Computed values

formula  space group  system  method  closest argon–oxygen distance, charge state 0 [angstrom]  closest argon–oxygen distance, charge state -1 [angstrom]
cubic La₂O₃  Ia3̄, No. 206  Ar interstitial defect  r2SCAN meta-GGA  2.76  2.73